Relaxed structures from a DFT study of the gas-phase silylation Ru(CH2CHCH2)2(cod) + SiH4 → Ru(CH2CHCH2)(SiH3)(cod) + CH3CHCH2; cod: 1,5-cyclooctadiene

They can include metastable forms and fragments. Learned potentials proposed many of the starting structures.

The products' complex (14 C, 26 H, 1 Ru and 1 Si atoms, singlet), relaxed in ωB97X-D3(BJ):
42
pbc="F F F"
Ru -0.525 -0.178 -0.101
C -1.793 -1.907 0.562
H -1.223 -2.826 0.43
H -2.314 -1.833 1.522
C -2.368 -1.244 -0.546
H -3.263 -0.632 -0.388
C -1.668 -1.068 -1.764
H -2.151 -0.449 -2.527
H -1.041 -1.867 -2.171
C -1.358 3.168 -0.056
H -2.167 3.799 0.351
H -0.479 3.293 0.591
C -1.853 1.736 -0.072
H -2.631 1.542 -0.817
C -1.904 1.009 1.122
H -1.423 1.453 1.997
H -2.761 0.379 1.363
C 0.891 -1.871 -0.356
H 0.356 -2.683 -0.855
C 1.344 -0.851 -1.198
H 1.136 -0.984 -2.26
C 2.543 0.021 -0.898
H 3.462 -0.584 -1.012
H 2.602 0.802 -1.671
C 2.47 0.669 0.49
H 3.086 0.108 1.212
H 2.911 1.676 0.443
C 1.046 0.783 1.039
H 0.741 1.807 1.272
C 0.468 -0.234 1.839
H -0.212 0.085 2.631
C 1.109 -1.568 2.154
H 1.909 -1.435 2.908
H 0.341 -2.197 2.631
C 1.639 -2.275 0.907
H 2.712 -2.066 0.766
H 1.564 -3.366 1.034
Si -0.108 1.276 -1.997
H -1.296 1.936 -2.624
H -1.114 3.556 -1.053
H 0.833 2.396 -1.689
H 0.488 0.628 -3.208
